{"formula": "beta-Si3N4", "sg": "P63/m", "case": "B on Si's site next to Hf on Si's site, charge 0, C1 but nearly Cs symmetry", "xc": "r2SCAN", "mean distance from B to 3 N neighbours (for the defect's B) [Å]": 1.570, "net spin moment [μB]": 1}